Calculated properties

Q: What does r2SCAN+rVV10 with HSE06 band edges give for an arsenic atom occupying a sulfur lattice site in Al4(P2S6)3 (C2, no. 5) (growth environment most conducive to this defect, lattice site 4c (0.08, 0.18, 0.23))?
A: The formation energy with Fermi level in mid gap is 1.31 eV.

Q: What does DFT (r2SCAN) give for the (001) face of Ba7Ir6O19 (C2/m, no. 12) (top layer Ba, then O)?
A: The work function is 2.59 eV.

Task: estimate the DFT (r2SCAN) result for the (110) face of ErRh3Si2 (Imma, no. 74) (top layer half a plane of Si, then Rh).
Answer: mean surface energy 2.21 J/m² and mean tensile surface stress averaged over directions 1.2 N/m

Task: estimate the DFT (r2SCAN) result for the (11-20) face of ordered Zr0.25Ti0.75Sb (R3, no. 146) (top layer half a plane of Sb, then TiSb).
Answer: work function 4.37 eV

Q: What does r2SCAN with HSE06 band edges give for Cu2HgGeSe2S2 (C2, no. 5)?
A: The p type limit above valence band is 0.03 eV and the n type limit below conduction band is 0.10 eV.

Q: What does r2SCAN with HSE06 band edges give for an arsenic atom occupying a selenium lattice site in Hf2N2Se (P6_3/mmc, no. 194) (growth conditions most conducive to defect formation)?
A: The formation energy with Fermi level in mid gap is 0.33 eV.

Q: What does DFT (r2SCAN) give for the (110) surface of LaRu4Sb12 (Im-3) (ending in half a plane of Sb over Sb and, on the other side, ending in half a plane of Sb over Ru2Sb2)?
A: The mean surface energy is 1.07 J/m² and the mean tensile surface stress averaged over directions is 0.4 N/m.

Task: estimate the r2SCAN with HSE06 band edges result for Al on Si's site in GeSi2O6 (C2/c) (in the growth that favours it most) (remark: further charges may be stable).
Answer: formation energy with Fermi level in mid gap 0.79 eV

Q: What does r2SCAN on a learned potential's paths give for migration of the lutetium vacancy in Lu2Ge2O7 (P4_12_12, no. 92) (ion charge: 3, path: the easiest)?
A: The migration barrier is 2.60 eV.

Task: estimate the DFT (r2SCAN) result for the (021) face of β-Zn2V2O7 (top layer O, then O).
Answer: filled surface states above valence top 0.11 eV and tensile surface stress averaged over directions 0.8 N/m

Q: What does DFT (r2SCAN) give for a zinc atom occupying an yttrium lattice site in C-type Y2O3?
A: The transition level above valence band (0/-1) is 0.45 eV.

Task: estimate the DFT (r2SCAN) result for the (0001) face of ZrMn6Ge6 (P6/mmm, no. 191) (top layer 2 Ge, then Ge and, on the other side, top layer Ge, then 3 Mn).
Answer: mean surface energy 1.54 J/m² and mean tensile surface stress averaged over directions 1.3 N/m

Q: What does DFT (r2SCAN) give for the (10-11) face of Sc4Pd2AuZn (R-3m, no. 166) (top layer Pd, then Sc)?
A: The work function is 3.68 eV.

Task: estimate the hybrid DFT (HSE06) result for Cr on Mg's site in MgMoTeO6 (P21212) (remark: further charges may be stable).
Answer: transition level above valence band (+3/+1) 0.25 eV, transition level below conduction band (+3/+1) 3.94 eV, transition level above valence band (+1/0) 3.82 eV and transition level below conduction band (+1/0) 0.37 eV

Task: estimate the r2SCAN+rVV10 with HSE06 band edges result for Ti on V's site in V2O5 (Pnma) (site 4c at 0.07 0.25 0.11, in equilibrium with the phases into which the crystal would decompose).
Answer: formation energy with Fermi level at valence band top (charge +2) -1.39 eV, formation energy with Fermi level at valence band top (charge 0) 2.30 eV and formation energy with Fermi level at valence band top (charge -1) 3.64 eV

Task: estimate the DFT (r2SCAN) result for the neutral boron vacancy in YRh4B4 (P4_2/nmc, no. 137) (B-rich regime).
Answer: defect formation energy 0.86 eV

Q: What does HSE06 on a learned potential's paths give for Mg migration by the vacancy mechanism in Mg3V2O8 (Cmce) (charge: 2, path: the easiest)?
A: The migration barrier is 1.05 eV.

Q: What does r2SCAN+rVV10 with HSE06 band edges give for a hydrogen atom occupying a selenium lattice site in orthorhombic Sb2Se3 (Pnma, no. 62) (growth environment most conducive to this defect, lattice site 4c (0.37, 0.25, 0.55)) (remark: further charges may be stable)?
A: The formation energy with Fermi level in mid gap is 1.55 eV.

Task: estimate the DFT (r2SCAN) result for BiMg2MnO6 (R3, no. 146).
Answer: energy above hull 104 meV/atom, cohesive energy 4.66 eV/atom, density 6.17 g/cm³ and formation energy with spin-orbit coupling -2.015 eV/atom

Task: estimate the r2SCAN+U result for a random alloy of V1.25Fe0.75O3 (R-3c).
Answer: volume 10.2 Å³/atom

Q: What does r2SCAN+rVV10 with HSE06 band edges give for a chromium atom occupying an indium lattice site in InAsS4 (I-4, no. 82) (growth conditions most conducive to defect formation) (remark: further charges may be stable)?
A: The formation energy with Fermi level in mid gap is 1.24 eV.

Q: What does DFT (r2SCAN) give for the (001) surface of Ca2MgRh4Ge3 (P-4m2) (ending in half a plane of Ca over Ge)?
A: The work function is 2.64 eV.

Q: What does r2SCAN with HSE06 band edges give for a zirconium atom occupying a scandium lattice site in orthorhombic Sc2W3O12 (growth conditions most conducive to defect formation) (remark: further charges may be stable)?
A: The formation energy with Fermi level in mid gap is -0.42 eV.

Q: What does r2SCAN with HSE06 band edges give for a silicon atom occupying a nitrogen lattice site in Y2(CN2)3 (R-3c, no. 167) (reservoirs: phases into which the host would decompose) (remark: further charges may be stable)?
A: The formation energy with Fermi level in mid gap is 6.10 eV.